Compound, System, Theory, Remark, net growth per cycle of iridium at a deposition temperature of 100 °C [atoms/nm²]
"Ir growth on Ir(211) by thermal ALD, half-cycle A: Ir(CH2CHCH2)3, half-cycle B: N2H4", "doses: 10 Pa for 2 s then 100 Pa for 10 s, with 5 s purges", a mean-field microkinetic model on rev-vdW-DF2 (worse than guessing on published processes), "this model missed its lab check; every site acts as a step edge in the model; the precursor already loosens a ligand as it lands; the model has no sink for the precursor's carbon, so any that stays limits growth; by-products leave only because the model's crowding weakens their binding; unlimited, CVD-like growth from an endless supply of gas, with solid C favoured", 49